First-principles data

According to HSE06 on r²SCAN geometries, a Zn atom (neighbours O at 1.88, 1.96, 2.03 and 2.06 Å; nearest metal Zn at 2.80 Å; 2.29 Å from the defect) at an O vacancy (charge +1; the missing O was bonded to 1 Ga and 3 Zn; nearest metals Zn at 1.8 Å, Zn at 2.1 Å, Zn at 2.3 Å, Ga at 2.7 Å and Zn at 2.9 Å) in amorphous phase of In-Ga-Zn-O with 1:3:6 cation stoichiometry (remark: not checked against measurements; a learned potential made the glass; the isotropic part lacks core polarization; this form is never the stable one in HSE06) has a Fermi contact term a_iso for ⁶⁷Zn of -3.4 MHz, a smallest-magnitude principal component of the zinc-67 hyperfine interaction of -2.6 MHz, a principal value of A(⁶⁷Zn) with the second-largest magnitude of -3.4 MHz and a principal value of A(⁶⁷Zn) with the largest magnitude of -4.2 MHz.

At the r2SCAN level, a Zn atom (neighbours O at 1.82, 1.93 and 2.02 Å; nearest metal Zn at 2.54 Å; 3.91 Å from the defect) at an O vacancy holding one H (charge 0; as H on metal; the missing O was bonded to 3 In and 1 Ga; nearest metals Ga at 1.9 Å, In at 2.6 Å, In at 2.6 Å, In at 3.2 Å and Ga at 3.2 Å) in amorphous InGaZnO4 of low density (5.53 g/cm³) (remark: not checked against measurements; a learned potential made the glass; the isotropic part lacks core polarization; this form is never the stable one in HSE06) shows a Fermi contact term a_iso for ⁶⁷Zn of 114 MHz, a smallest-magnitude principal component of the zinc-67 hyperfine interaction of 100 MHz, a principal value of A(⁶⁷Zn) with the second-largest magnitude of 104 MHz and a principal value of A(⁶⁷Zn) with the largest magnitude of 138 MHz.

According to LAK on r²SCAN geometries, a Zn atom (neighbours O at 1.85, 2.02 and 2.07 Å; H at 1.67 Å; nearest metal Ga at 2.75 Å; 1.67 Å from the defect) at interstitial H (charge 0; as H on metal; nearest metals Zn at 1.7 Å, Zn at 1.8 Å, Zn at 3.1 Å, Zn at 3.3 Å and Ga at 3.3 Å) in amorphous Ga-Zn mixed oxide with a molar Ga-to-Zn ratio of 1:5 (remark: a learned potential made the glass; the structure isn't a minimum in HSE06; the isotropic part lacks core polarization; this form is never the stable one in HSE06) has a Fermi contact term a_iso for ⁶⁷Zn of 4.8 MHz, a smallest-magnitude principal component of the zinc-67 hyperfine interaction of 2.4 MHz, a principal value of A(⁶⁷Zn) with the second-largest magnitude of -4.9 MHz and a principal value of A(⁶⁷Zn) with the largest magnitude of 17.1 MHz.

At the LAK on r²SCAN geometries level, a Zn atom (neighbours O at 1.87, 1.96, 2.01 and 2.07 Å; nearest metal Ga at 2.76 Å; 3.25 Å from the defect) at interstitial H (charge 0; as H on metal; nearest metals Zn at 1.8 Å, Zn at 1.9 Å, Zn at 3.0 Å, Ga at 3.2 Å and Zn at 3.3 Å) in amorphous Ga-Zn mixed oxide with a molar Ga-to-Zn ratio of 1:1 (remark: a learned potential made the glass; the structure isn't a minimum in HSE06; the isotropic part lacks core polarization; this form is never the stable one in HSE06) shows a Fermi contact term a_iso for ⁶⁷Zn of -5.7 MHz, a smallest-magnitude principal component of the zinc-67 hyperfine interaction of -4.4 MHz, a principal value of A(⁶⁷Zn) with the second-largest magnitude of -5.6 MHz and a principal value of A(⁶⁷Zn) with the largest magnitude of -7.0 MHz.

According to LAK on r²SCAN geometries, a Zn atom (neighbours O at 1.84, 1.92 and 1.95 Å; nearest metal In at 2.89 Å; 2.16 Å from the defect) at an O vacancy (charge +1; the missing O was bonded to 1 In, 1 Ga and 2 Zn; nearest metals Ga at 1.7 Å, Zn at 2.2 Å, In at 2.4 Å, Zn at 2.9 Å and Ga at 3.2 Å) in amorphous phase of In-Ga-Zn-O with 1:1:2 cation stoichiometry (remark: not checked against measurements; a learned potential made the glass; the isotropic part lacks core polarization; this form is never the stable one in HSE06) has a Fermi contact term a_iso for ⁶⁷Zn of 17.1 MHz, a smallest-magnitude principal component of the zinc-67 hyperfine interaction of 10.7 MHz, a principal value of A(⁶⁷Zn) with the second-largest magnitude of 12.8 MHz and a principal value of A(⁶⁷Zn) with the largest magnitude of 27.9 MHz.

At the r2SCAN level, a Zn atom (neighbours O at 1.90, 1.94 and 2.09 Å; H at 1.70 Å; nearest metal In at 3.04 Å; 1.7 Å from the defect) at an O vacancy holding one H (charge 0; as H on metal; the missing O was bonded to 2 In and 1 Zn; nearest metals Zn at 1.8 Å, In at 2.1 Å, In at 2.3 Å, In at 3.4 Å and Zn at 3.4 Å) in amorphous In-Ga-Zn oxide (In:Ga:Zn = 2:1:3) (remark: not checked against measurements; a learned potential made the glass; it may ionize in a larger cell; the isotropic part lacks core polarization; this form is never the stable one in HSE06) shows a Fermi contact term a_iso for ⁶⁷Zn of 44.4 MHz, a smallest-magnitude principal component of the zinc-67 hyperfine interaction of 41.4 MHz, a principal value of A(⁶⁷Zn) with the second-largest magnitude of 42.4 MHz and a principal value of A(⁶⁷Zn) with the largest magnitude of 49.5 MHz.

At the HSE06 on r²SCAN geometries level, a Zn atom (neighbours O at 1.88, 1.93 and 1.94 Å; nearest metal In at 3.00 Å; 2.14 Å from the defect) at an O vacancy (charge +1; the missing O was bonded to 3 In and 1 Zn; nearest metals In at 2.0 Å, Zn at 2.1 Å, In at 2.2 Å, In at 2.6 Å and Zn at 3.6 Å) in amorphous In-Ga-Zn oxide (In:Ga:Zn = 2:1:2) (remark: not checked against measurements; a learned potential made the glass; the isotropic part lacks core polarization; this form is never the stable one in HSE06) shows a Fermi contact term a_iso for ⁶⁷Zn of 14.9 MHz, a smallest-magnitude principal component of the zinc-67 hyperfine interaction of 11.7 MHz, a principal value of A(⁶⁷Zn) with the second-largest magnitude of 13.2 MHz and a principal value of A(⁶⁷Zn) with the largest magnitude of 19.7 MHz.

According to r2SCAN, a Zn atom (neighbours O at 1.91, 2.00 and 2.04 Å; nearest metal In at 3.05 Å; 1.99 Å from the defect) at an O vacancy (charge +1; the missing O was bonded to 1 In and 2 Zn; nearest metals In at 2.0 Å, Zn at 2.0 Å, Zn at 2.5 Å, In at 3.4 Å and In at 3.4 Å) in amorphous In-Ga-Zn oxide (In:Ga:Zn = 1:3:2) (remark: not checked against measurements; a learned potential made the glass; the isotropic part lacks core polarization; this form is never the stable one in HSE06) has a Fermi contact term a_iso for ⁶⁷Zn of 141 MHz, a smallest-magnitude principal component of the zinc-67 hyperfine interaction of 135 MHz, a principal value of A(⁶⁷Zn) with the second-largest magnitude of 136 MHz and a principal value of A(⁶⁷Zn) with the largest magnitude of 153 MHz.

At the HSE06 on r²SCAN geometries level, a Zn atom (neighbours O at 1.91, 1.94, 1.96 and 2.00 Å; H at 1.98 Å; nearest metal Zn at 2.91 Å; 1.98 Å from the defect) at interstitial H (charge 0; as H on metal; nearest metals Zn at 1.8 Å, Zn at 1.8 Å, Zn at 2.0 Å, Zn at 2.6 Å and Ga at 2.8 Å) in amorphous Ga-Zn mixed oxide with a molar Ga-to-Zn ratio of 1:2 (remark: a learned potential made the glass; the structure isn't a minimum in HSE06; the isotropic part lacks core polarization; this form is never the stable one in HSE06) shows a Fermi contact term a_iso for ⁶⁷Zn of -33.3 MHz, a smallest-magnitude principal component of the zinc-67 hyperfine interaction of -23.3 MHz, a principal value of A(⁶⁷Zn) with the second-largest magnitude of -37.4 MHz and a principal value of A(⁶⁷Zn) with the largest magnitude of -39.3 MHz.

At the r2SCAN level, a Zn atom (neighbours O at 1.88, 1.90, 1.94 and 2.22 Å; H at 1.85 Å; nearest metal Zn at 2.88 Å; 1.85 Å from the defect) at interstitial H (charge 0; as H on metal; nearest metals Zn at 1.8 Å, Zn at 1.8 Å, In at 3.6 Å, In at 3.6 Å and Zn at 3.6 Å) in amorphous In-Zn mixed oxide with a molar In-to-Zn ratio of 1:1 (remark: a learned potential made the glass; the isotropic part lacks core polarization; this form is never the stable one in HSE06) shows a Fermi contact term a_iso for ⁶⁷Zn of -44.5 MHz, a smallest-magnitude principal component of the zinc-67 hyperfine interaction of -28.3 MHz, a principal value of A(⁶⁷Zn) with the second-largest magnitude of -49.4 MHz and a principal value of A(⁶⁷Zn) with the largest magnitude of -55.7 MHz.

According to r2SCAN, a Zn atom (neighbours O at 1.90, 1.94 and 2.04 Å; nearest metal Ga at 2.87 Å; 1.99 Å from the defect) at an O vacancy (charge +1; the missing O was bonded to 1 In, 1 Ga and 2 Zn; nearest metals Ga at 1.8 Å, Zn at 2.0 Å, In at 2.5 Å, Zn at 2.6 Å and Ga at 3.2 Å) in amorphous phase of In-Ga-Zn-O with 1:1:4 cation stoichiometry (remark: not checked against measurements; a learned potential made the glass; the isotropic part lacks core polarization; this form is never the stable one in HSE06) has a Fermi contact term a_iso for ⁶⁷Zn of 62.5 MHz, a smallest-magnitude principal component of the zinc-67 hyperfine interaction of 53.5 MHz, a principal value of A(⁶⁷Zn) with the second-largest magnitude of 57.6 MHz and a principal value of A(⁶⁷Zn) with the largest magnitude of 76.4 MHz.

At the LAK on r²SCAN geometries level, a Zn atom (neighbours O at 2.00, 2.00, 2.02 and 2.06 Å; H at 1.84 Å; nearest metal Zn at 2.85 Å; 1.84 Å from the defect) at interstitial H (charge 0; as H on metal; nearest metals Zn at 1.7 Å, Zn at 1.8 Å, Zn at 2.8 Å, Zn at 2.9 Å and In at 2.9 Å) in amorphous In-Zn mixed oxide with a molar In-to-Zn ratio of 1:3 (remark: a learned potential made the glass; the structure isn't a minimum in HSE06; the isotropic part lacks core polarization; this form is never the stable one in HSE06) shows a Fermi contact term a_iso for ⁶⁷Zn of -22.1 MHz, a smallest-magnitude principal component of the zinc-67 hyperfine interaction of -9.6 MHz, a principal value of A(⁶⁷Zn) with the second-largest magnitude of -25.4 MHz and a principal value of A(⁶⁷Zn) with the largest magnitude of -31.3 MHz.

At the r2SCAN level, a Zn atom (neighbours O at 1.89, 1.95, 2.07, 2.21 and 2.43 Å; H at 2.04 Å; nearest metal Ga at 2.81 Å; 2.04 Å from the defect) at interstitial H (charge 0; as H on metal; nearest metals Zn at 2.0 Å, Ga at 2.1 Å, Ga at 2.6 Å, Ga at 2.9 Å and Ga at 3.2 Å) in amorphous In-Ga-Zn oxide (In:Ga:Zn = 1:4:1) (remark: a learned potential made the glass; the isotropic part lacks core polarization; this form is never the stable one in HSE06) shows a Fermi contact term a_iso for ⁶⁷Zn of -33.3 MHz, a smallest-magnitude principal component of the zinc-67 hyperfine interaction of -24.2 MHz, a principal value of A(⁶⁷Zn) with the second-largest magnitude of -33.4 MHz and a principal value of A(⁶⁷Zn) with the largest magnitude of -42.4 MHz.

At the LAK on r²SCAN geometries level, a Zn atom (neighbours O at 1.90, 1.92 and 1.94 Å; nearest metal Ga at 2.69 Å; 5.12 Å from the defect) at an O vacancy holding one H (charge 0; as H on metal; the missing O was bonded to 3 In and 1 Ga; nearest metals In at 2.2 Å, Ga at 2.5 Å, In at 2.7 Å, In at 2.9 Å and Zn at 3.4 Å) in amorphous phase of In-Ga-Zn-O with 5:1:6 cation stoichiometry (remark: not checked against measurements; a learned potential made the glass; it may ionize in a larger cell; the isotropic part lacks core polarization; this form is never the stable one in HSE06) shows a Fermi contact term a_iso for ⁶⁷Zn of 136 MHz, a smallest-magnitude principal component of the zinc-67 hyperfine interaction of 123 MHz, a principal value of A(⁶⁷Zn) with the second-largest magnitude of 126 MHz and a principal value of A(⁶⁷Zn) with the largest magnitude of 159 MHz.

At the LAK on r²SCAN geometries level, a Zn atom (neighbours O at 1.98, 2.03, 2.03 and 2.09 Å; H at 1.85 Å; nearest metal Zn at 2.98 Å; 1.85 Å from the defect) at interstitial H (charge 0; as H on metal; nearest metals Zn at 1.9 Å, Zn at 2.8 Å, Zn at 3.0 Å, In at 3.0 Å and In at 3.1 Å) in amorphous In-Zn mixed oxide with a molar In-to-Zn ratio of 5:1 (remark: a learned potential made the glass; the isotropic part lacks core polarization; this form is never the stable one in HSE06) shows a Fermi contact term a_iso for ⁶⁷Zn of -45.2 MHz, a smallest-magnitude principal component of the zinc-67 hyperfine interaction of -36.3 MHz, a principal value of A(⁶⁷Zn) with the second-largest magnitude of -43.0 MHz and a principal value of A(⁶⁷Zn) with the largest magnitude of -56.2 MHz.

According to LAK on r²SCAN geometries, a Zn atom (neighbours O at 1.95, 1.96, 1.97, 2.11 and 2.50 Å; nearest metal Zn at 2.90 Å; 4.11 Å from the defect) at an O vacancy (charge +1; the missing O was bonded to 2 Ga and 2 Zn; nearest metals Ga at 1.8 Å, Zn at 2.1 Å, Ga at 2.4 Å, Zn at 2.5 Å and Ga at 3.4 Å) in amorphous Ga-Zn mixed oxide with a molar Ga-to-Zn ratio of 2:1 (remark: not checked against measurements; a learned potential made the glass; the isotropic part lacks core polarization; this form is never the stable one in HSE06) has a Fermi contact term a_iso for ⁶⁷Zn of 14.1 MHz, a smallest-magnitude principal component of the zinc-67 hyperfine interaction of 13.3 MHz, a principal value of A(⁶⁷Zn) with the second-largest magnitude of 13.5 MHz and a principal value of A(⁶⁷Zn) with the largest magnitude of 15.6 MHz.